Q: What does optB88-vdW//rev-vdW-DF2 give for the reaction Mo(PhEt)2* → Mo(PhEt)* + PhEt* on Mo(321) precovered with 0.6 PhEt per nm² (1.67 nm² cell, PhEt: ethylbenzene) (remark: the same calculation in rev-vdW-DF2 missed its lab check on clean surfaces' barriers)?
A: The transition-state destabilization relative to the clean surface, both energies referenced to the gas (positive = less stable) is 0.21 eV.

Task: estimate the rev-vdW-DF2 result for the step CH3CH(CH3)OH* → CH3CH(CH2)OH* + H* on hfac-precovered Ru(0001) (1.3 hfac/nm²) (1.59 nm² cell, hfac: hexafluoroacetylacetonate) (remark: this method missed its lab check on clean surfaces' barriers; the clean surface's cell may differ in width).
Answer: transition-state destabilization relative to the clean surface, both energies referenced to the gas (positive = less stable) -0.51 eV

Q: What does RPBE//rev-vdW-DF2 give for the reaction Ir(cod)(Cp)* → Ir(cyclo[CCH2CH2CHCHCH2CH2CH])(Cp)* + H* on Ir(111) precovered with 1.2 (Cp) per nm² (1.61 nm² cell, cod: 1,5-cyclooctadiene) (remark: it binds differently on the clean surface)?
A: The transition-state destabilization relative to the clean surface, both energies referenced to the gas (positive = less stable) is -0.36 eV.